DFT results

clean (110) facet of W, reaction HfCl4 → HfCl3* + Cl* at a full inhibitor layer of butylphosphonic acid (bound by BuPO3H2 → PC4H10O3* + ½ H2; 5.4 per nm²), less one molecule per cell,, 1.48 nm² cell, gas at 10 Pa / transition-state theory on optB88-vdW//r2SCAN+rVV10 (remark: not checked against measurements; from a constrained structure, not a true saddle; the inhibitors move aside, over an unknown barrier; the reference layer relaxed to a lower form; the top may be a constrained point on the way into the layer; with estimated vibrations) / Arrhenius activation energy of the reaction from the adsorbed state (250 °C): 1.03 eV / log10 of the rate constant of the reaction from the adsorbed state in s⁻¹ (250 °C): 2.1 / log10 of the reverse rate constant in s⁻¹ (250 °C): 6.0 / log10 of the forward rate per site in s⁻¹, ignoring the reverse reaction (250 °C): -5.1
amorphous Si3N4, surface groups: 4.3 NH2/nm² + 4.3 NH/nm², reaction [C6H4N3]* + Hf(NMe2)4 → NMe2* + [C6H4N3]Hf(NMe2)3 (Hf(NMe2)4 = tetrakis(dimethylamido)hafnium) at a full inhibitor layer of benzotriazole (bound by benzotriazole + NH2* → C6H4N3* + NH3; 3.4 per nm²), 1.16 nm² cell, gas at 10 Pa / transition-state theory on rev-vdW-DF2//r2SCAN+rVV10 (remark: not checked against measurements; from a constrained structure, not a true saddle; its edge-sharing tetrahedra may be unusually reactive; one patch of a glass that a learned potential made; the slab has a lower form; with estimated vibrations) / Arrhenius activation energy of the reaction from the adsorbed state (250 °C): 3.33 eV / log10 of the rate constant of the reaction from the adsorbed state in s⁻¹ (250 °C): -23.5 / log10 of the reaction probability per collision (250 °C): -37.8